Computed values

With r2SCAN with HSE06 band edges, we obtain for a ZrN contact to Ga2AsP (110) (remark: this method failed a lab check: a barrier's change between two contacts on one III–V crystal; this method failed a lab check: a barrier's change between two nitrides or other such compounds on Si or Ge) a Schottky barrier to the conduction band of 0.94 eV and a Schottky barrier to the valence band of 0.86 eV.
Calculations on a HfCo2 contact to ZnO (0001) with r2SCAN with HSE06 band edges (remark: this method failed its lab check) yield a Schottky barrier to the conduction band of -1.03 eV and a Schottky barrier to the valence band of 3.53 eV.
With r2SCAN with HSE06 band edges, we obtain for a Tm contact to ZnSe (001) (remark: this method failed a lab check: a barrier's change between two contacts on one III–V crystal; this method failed a lab check: a barrier's change between two nitrides or other such compounds on Si or Ge; 4f levels left out) a Schottky barrier to the conduction band of 0.29 eV and a Schottky barrier to the valence band of 2.00 eV.
With r2SCAN with HSE06 band edges, we obtain for a VRh3 contact to GaSb (110) (remark: this method failed its lab check) a Schottky barrier to the conduction band of 0.40 eV and a Schottky barrier to the valence band of 0.14 eV.
With r2SCAN+rVV10 with HSE06 band edges, we obtain for monolayer ZrS2 on RhTe2 (remark: this method failed a lab check: a barrier's change between two contacts, against spectra) a Schottky barrier to the conduction band of 0.316 eV and a Schottky barrier to the valence band of 1.67 eV.
Calculations on the 4H-SiC–amorphous Y0.8Ti0.2O1.6 interface with r2SCAN with hybrid band edges (remark: a learned potential made the glass; this method failed a lab check: barrier for electrons) yield a CBO (insulator relative to the semiconductor) of 0.183 eV.
With r2SCAN with HSE06 band edges, we obtain for a LaRu2 contact to InGaP2 (110) (remark: this method failed its lab check) a Schottky barrier to the conduction band of 0.70 eV and a Schottky barrier to the valence band of 1.03 eV.
With r2SCAN+rVV10 with HSE06 band edges, we obtain for cubic Cu3Au (100) on top of hexagonal SrCuAs (10-10) (remark: this method failed a lab check: a barrier's change between two metals on one substrate) a Schottky barrier to the conduction band of 0.57 eV and a Schottky barrier to the valence band of -0.04 eV.
Calculations on B in place of Si at the interface of TiSi(010) on Si(110) (1.59×10¹⁴ per cm²) with DFT-HSE06 (remark: an idealized interface; the same calculation in r2SCAN failed its lab check) yield an electron barrier height of 0.45 eV and a valence-band Schottky barrier of 0.70 eV.
Calculations on hexagonal Zr (0001) on top of orthorhombic CaSc2O4 (100) with r2SCAN+rVV10 with HSE06 band edges (remark: this method failed a lab check: a barrier's change between two metals on one substrate) yield a Schottky barrier to the conduction band of 1.29 eV and a Schottky barrier to the valence band of 3.91 eV.
With r2SCAN+rVV10 with HSE06 band edges, we obtain for cubic YP (100) on top of tetragonal Ba2PbO4 (001) (remark: this method failed a lab check: a barrier's change between two metals on one substrate) a Schottky barrier to the conduction band of 0.44 eV and a Schottky barrier to the valence band of 1.96 eV.
Calculations on Ni3Ge on diamond(001) with r2SCAN with HSE06 band edges (remark: this method failed its lab check) yield a Schottky barrier to the conduction band of 4.50 eV and a Schottky barrier to the valence band of 0.79 eV.
With r2SCAN with HSE06 band edges, we obtain for a RhGa contact to ZnO (000-1) (remark: this method failed its lab check) a Schottky barrier to the conduction band of 0.06 eV and a Schottky barrier to the valence band of 2.44 eV.
With r2SCAN with hybrid band edges, we obtain for amorphous Sc0.6Sn0.4O1.7 on GaN (remark: a learned potential made the glass; this method failed a lab check: barrier for electrons) a CBO (insulator relative to the semiconductor) of 0.343 eV.
Calculations on Cmcm LaRh(010) on Pm-3m LaAlO3(110) with r2SCAN+rVV10 with HSE06 band edges (remark: this method failed a lab check: a barrier's change between two metals on one substrate) yield a Schottky barrier to the conduction band of 0.65 eV and a Schottky barrier to the valence band of 4.21 eV.
Calculations on a NiAl contact to 4H-SiC (000-1) with r2SCAN with HSE06 band edges (remark: this method failed its lab check) yield a Schottky barrier to the conduction band of 1.28 eV and a Schottky barrier to the valence band of 1.86 eV. Experimentally, NiAl on SiC (6H) has a Schottky barrier for holes of 1.37 eV (p-type, I-V).
Calculations on amorphous Zr0.8Hf0.2O1.45N0.36 on SiGe with r2SCAN with hybrid band edges (remark: a learned potential made the glass; this method failed its lab check) yield a CBO (insulator relative to the semiconductor) of 1.358 eV and a VBO (semiconductor relative to the insulator) of 2.217 eV.
With r2SCAN+rVV10 with HSE06 band edges, we obtain for Fm-3m Cu(110) on I-4 InPS4(100) (remark: this method failed a lab check: a barrier's change between two metals on one substrate) a Schottky barrier to the conduction band of 1.65 eV and a Schottky barrier to the valence band of 1.81 eV.
Calculations on the single-layer MoTe2–amorphous ZrO1.45N0.36 interface with r2SCAN with hybrid band edges (remark: a learned potential made the glass; this method failed its lab check) yield a CBO (insulator relative to the semiconductor) of 1.17 eV and a VBO (semiconductor relative to the insulator) of 1.595 eV.
With r2SCAN+rVV10 with HSE06 band edges, we obtain for cubic Co2FeSi (100) on top of cubic KH (100) (remark: this method failed a lab check: a barrier's change between two metals on one substrate) a Schottky barrier to the conduction band of 0.38 eV and a Schottky barrier to the valence band of 4.12 eV.
Calculations on an Ir (001)/KCl (110) stack with r2SCAN+rVV10 with HSE06 band edges yield a Schottky barrier to the conduction band of 3.00 eV.
With r2SCAN+rVV10 with HSE06 band edges, we obtain for hexagonal YCu5 (10-10) on top of tetragonal Sr4P2O (101) (remark: this method failed a lab check: a barrier's change between two metals on one substrate) a Schottky barrier to the conduction band of 0.65 eV and a Schottky barrier to the valence band of 1.26 eV.
Calculations on a Gd3Si5 contact to ZnTe (110) with r2SCAN with HSE06 band edges (remark: this method failed a lab check: a barrier's change between two contacts on one III–V crystal; this method failed a lab check: a barrier's change between two nitrides or other such compounds on Si or Ge; 4f levels left out) yield a Schottky barrier to the conduction band of 1.19 eV and a Schottky barrier to the valence band of 0.77 eV.
With r2SCAN with HSE06 band edges, we obtain for Sc on AlP(110) (remark: this method failed a lab check: a barrier's change between two contacts on one III–V crystal; this method failed a lab check: a barrier's change between two nitrides or other such compounds on Si or Ge) a Schottky barrier to the conduction band of 0.28 eV and a Schottky barrier to the valence band of 1.98 eV.
Calculations on the Ta (111)/single-layer antimonene junction with r2SCAN+rVV10 with HSE06 band edges (remark: the sheet didn't stay whole; this method failed a lab check: a barrier's change between two contacts, against spectra) yield a Schottky barrier to the conduction band of 1.133 eV and a Schottky barrier to the valence band of 0.336 eV.
Calculations on cubic LaMg (110) on top of tetragonal LuVO4 (100) with r2SCAN+rVV10 with HSE06 band edges (remark: this method failed a lab check: a barrier's change between two metals on one substrate) yield a Schottky barrier to the conduction band of 0.38 eV and a Schottky barrier to the valence band of 4.04 eV.
Calculations on a Nb (110)/BaF2 (110) stack with r2SCAN+rVV10 with HSE06 band edges yield a Schottky barrier to the conduction band of 2.34 eV.
Calculations on tetragonal Ti5Te4 (100) on top of orthorhombic BaZnF4 (010) with r2SCAN+rVV10 with HSE06 band edges (remark: this method failed a lab check: a barrier's change between two metals on one substrate) yield a Schottky barrier to the conduction band of 1.30 eV and a Schottky barrier to the valence band of 5.87 eV.
With r2SCAN with hybrid band edges, we obtain for the SiGe–amorphous Zr0.9Nb0.1O1.49N0.37 interface (remark: a learned potential made the glass; this method failed its lab check) a CBO (insulator relative to the semiconductor) of 0.76 eV and a VBO (semiconductor relative to the insulator) of 2.308 eV.
With r2SCAN+rVV10 with HSE06 band edges, we obtain for Bi(0001) on Nb2O5(110) (B-type pentoxide structure) a Schottky barrier to the conduction band of 1.16 eV.
Calculations on a Ni2Ge contact to β-Ga2O3 (001) with r2SCAN with HSE06 band edges (remark: this method failed its lab check) yield a Schottky barrier to the conduction band of 1.02 eV and a Schottky barrier to the valence band of 3.16 eV.
With r2SCAN with HSE06 band edges, we obtain for an Y5Sn3 contact to InP (001) (remark: this method failed its lab check) a Schottky barrier to the conduction band of 0.17 eV and a Schottky barrier to the valence band of 1.17 eV.